[r²SCAN+rVV10] amorphous SiO2 with 4.1 OH per nm², reaction O-H* + Ru(EtCp)2 → O-Ru(EtCp)* + EtCpH (Ru(EtCp)2 = bis(ethylcyclopentadienyl)ruthenium) at a full inhibitor layer of benzotriazole (bound by benzotriazole + OH* → C6H4N3* + H2O; 2.1 per nm²), 1.45 nm² cell (remark: an unconfirmed saddle; one patch of a glass that a learned potential made; the slab has a lower form): reacting H-C distance at the transition state = 1.36 Å, reacting Ru-O distance at the transition state = 2.20 Å, reacting O-H distance at the transition state = 1.24 Å, reacting Ru-C distance at the transition state (shortest of 5) = 2.18 Å, reacting Ru-C distance at the transition state (longest of 5) = 3.04 Å